When tetragonal Mg$_{2}$SeS (space group I-42d) is calculated with r²SCAN, the nearest-neighbour Mg–S distance is 2.46 Å and the nearest-neighbour Mg–Se distance is 2.57 Å. When tetragonal Mg$_{30}$ZnFeO$_{32}$ (space group P4/mmm) is calculated with r2SCAN+U, the phonon cut-off frequency ν$_{max}$ is 695 cm-1, the highest LO phonon frequency at Γ is 692 cm-1, the centroid of the phonon DOS is 393 cm-1, the equivalent Debye temperature for the first phonon frequency moment is 754 K, the largest phonon band gap is 0 cm-1 and the vibrational zero-point energy is 73.1 meV atom⁻¹. We ran r2SCAN + SOC on n-type conduction in wolframite-type magnesium molybdate (space group P2/c) and found that its S (600 K, doping 1e+18 cm⁻³) is -706 μV K⁻¹, its S (600 K, doping 1e+19 cm⁻³) is -508 μV K⁻¹, its S (600 K, doping 1e+20 cm⁻³) is -313 μV K⁻¹ and its S (600 K, doping 1e+21 cm⁻³) is -145 μV K⁻¹. We ran r²SCAN on CaPdVO5 (space group P-1) and found that its average Ca vibrational frequency ω$_{av}$ is 185 cm-1, its average Pd vibrational frequency ω$_{av}$ is 203 cm-1, its average V vibrational frequency ω$_{av}$ is 410 cm-1 and its average O vibrational frequency ω$_{av}$ is 424 cm-1. We ran r²SCAN on tetragonal Al$_{2}$CTe (space group I-42d) and found that its maximum longitudinal piezoelectric coefficient e$_{33}$* is 0.21 C/m2, its maximum longitudinal piezoelectric strain constant is 1.5 pC/N, its max. shear d coefficient is 4.4 pC/N, its absolute value of the hydrostatic piezoelectric modulus d$_{h}$ is 0.0 pC/N, its largest longitudinal open-circuit electric field per unit uniaxial stress is 12.9 mV m/N and its maximum thickness-mode electromechanical coupling coefficient k_t² is 0.2 %. When Er6CoBr10 (space group P-1) (at 600 K) is calculated with r2SCAN+rVV10, the κ$_{ph}$ ∥ a is 0.60 W m-1 K-1, the lattice thermal conductivity along the b axis is 0.48 W m-1 K-1 and the κ$_{L}$ along c is 0.46 W m-1 K-1. When trigonal CuNiInF$_{6}$ (space group P-31c) (300 K) is calculated with r2SCAN+U, the phononic part of the thermal conductivity is 1.2 W m-1 K-1, the isotopically pure lattice thermal conductivity is 1.2 W m-1 K-1, the phonon thermal conductivity κ$_{ph}$ in grains of size 100 nm is 1.1 W m-1 K-1, the thermal diffusivity α (lattice only) is 0.41 mm²/s, the volumetric heat capacity at constant volume is 2.86 MJ/(m³ K) and the anharmonic phonon line width in % of frequency (heat-capacity-weighted average) is 6.9. We ran r²SCAN on Ag6CrF12 (space group R-3) and found that its average Ag vibrational frequency ω$_{av}$ is 107 cm-1, its average Cr vibrational frequency ω$_{av}$ is 344 cm-1 and its average F vibrational frequency ω$_{av}$ is 235 cm-1. We ran r²SCAN on trigonal Sc$_{2}$WO$_{6}$ (space group P321) and found that its E$_{f}$ is -3.2 eV atom⁻¹. We ran HSE06 + SOC on n-type conduction in monoclinic HgSnS (space group P2$_{1}$/m) and found that its maximum PF/τ at 900 K with a Seebeck coefficient of at least 100 μV/K in magnitude is 78 ×10¹⁰ W/(m K² s). We ran r²SCAN on ZnBeS2 (space group R3m) and found that its F$_{vib}$(50 K) is 55 meV atom⁻¹, its F$_{vib}$(100 K) is 53 meV atom⁻¹, its F$_{vib}$(200 K) is 43 meV atom⁻¹, its F$_{vib}$(298 K) is 24 meV atom⁻¹, its F$_{vib}$(600 K) is -73 meV atom⁻¹ and its F$_{vib}$(1000 K) is -257 meV atom⁻¹. We ran r²SCAN on CdSeO4 (space group Pmn21) (at 300 K) and found that its κ$_{ph}$ ∥ a is 1.6 W m-1 K-1, its lattice thermal conductivity along the b axis is 1.7 W m-1 K-1 and its κ$_{L}$ along c is 2.0 W m-1 K-1.